DFT results

monoclinic Al8FeMnPd4 (space group P2/m, No. 10) was studied in PET-OMat-S (machine-learned potential), where its Voigt–Reuss–Hill shear modulus equals 57.59 GPa, its isotropic Young's modulus in the Voigt–Reuss–Hill (VRH) scheme equals 150.7 GPa, its maximum zone-centre phonon frequency ω_max of the modelled cell equals 337.2 1/cm, its mixing energy relative to MnPd2Al4 and FePd2Al4 in the R-3m structure equals 1.126 meV/atom, its Hill-averaged Poisson ratio equals 0.308 and its polycrystalline longitudinal elastic wave velocity v_l equals 5.921 km s⁻¹.

Within PET-OMat-S (machine-learned potential), rhombohedral Al2NiSr (space group R3m, No. 160) is found to have a Voigt–Reuss–Hill shear modulus of 30.13 GPa, an isotropic Young's modulus in the Voigt–Reuss–Hill (VRH) scheme of 76.37 GPa, a C11 of 135.1 GPa, a C12 of 40.74 GPa, a C13 of 23.17 GPa and a C33 of 74.43 GPa.

monoclinic Al2As5Ga3InP (space group Cm, No. 8) was studied in GFN1-xTB (tight binding), where its Voigt–Reuss–Hill shear modulus equals 26.41 GPa, its isotropic Young's modulus in the Voigt–Reuss–Hill (VRH) scheme equals 68.63 GPa, its maximum zone-centre phonon frequency ω_max of the modelled cell equals 388.3 1/cm, its mixing energy relative to InAl5PAs5 and InGa5PAs5 in the Cm structure equals -26.13 meV/atom, its Hill-averaged Poisson ratio equals 0.299 and its calculated Vickers hardness (empirical relation) equals 3.988 GPa.

Within MACE-MPA-0 (machine-learned potential), rhombohedral Nb4W3 (space group R-3m, No. 166) is found to have a Voigt–Reuss–Hill shear modulus of 69.54 GPa, an isotropic Young's modulus in the Voigt–Reuss–Hill (VRH) scheme of 191.4 GPa, a C11 of 347.8 GPa, a C12 of 198.1 GPa, a C13 of 228.5 GPa and a C33 of 315.9 GPa.

HfZrTiNi4As3P (space group Pm) was studied in SevenNet-0 (machine-learned potential), where its Voigt–Reuss–Hill shear modulus equals 40.27 GPa, its isotropic Young's modulus in the Voigt–Reuss–Hill (VRH) scheme equals 109.8 GPa, its maximum zone-centre phonon frequency ω_max of the modelled cell equals 319.5 1/cm, its mixing energy relative to HfZrTiNi4As4 and HfZrTiNi4P4 in the Pm structure equals -0.313 meV/atom, its Hill-averaged Poisson ratio equals 0.363 and its polycrystalline longitudinal elastic wave velocity v_l equals 4.864 km s⁻¹.

Within DFT (PBEsol), rhombohedral AlB3Ga3N7 (space group R3m, No. 160) is found to have a Voigt–Reuss–Hill shear modulus of 115.0 GPa, an isotropic Young's modulus in the Voigt–Reuss–Hill (VRH) scheme of 296.7 GPa, a C11 of 355.8 GPa and a C12 of 188.0 GPa.

tetragonal Ba2H2Se (space group I4/mmm, No. 139) was studied in HSE06 hybrid DFT, where its Voigt–Reuss–Hill shear modulus equals 17.38 GPa, its isotropic Young's modulus in the Voigt–Reuss–Hill (VRH) scheme equals 44.88 GPa, its C11 equals 79.85 GPa, its C12 equals 11.22 GPa, its C13 equals 19.19 GPa and its C33 equals 63.46 GPa.

Zr5Ru (space group P4/mmm) was studied in PET-OMAD-S (machine-learned potential), where its Voigt–Reuss–Hill shear modulus equals 35.88 GPa, its isotropic Young's modulus in the Voigt–Reuss–Hill (VRH) scheme equals 96.05 GPa, its C11 equals 169.7 GPa, its C12 equals 76.16 GPa, its C13 equals 78.12 GPa and its C33 equals 109.7 GPa.